We ran HSE06 on a single Cl-for-O substitution in amorphous-phase InGaZnO4 (site: O, original bonds: O–Ga 1.83 Å, O–Ga 1.85 Å, O–Zn 1.96 Å) (remark: a learned potential made the glass; not checked against measurements; one site in one model) and found that its reaction energy of filling the O vacancy (negative if favourable) (from ½Cl2, charge 0 when empty and +1 when filled, Fermi level at the conduction band minimum) is -1.92 eV and its reaction energy of filling the O vacancy (negative if favourable) (from ½Cl2, charge +2 when empty and +1 when filled, Fermi level at the conduction band minimum) is -1.98 eV.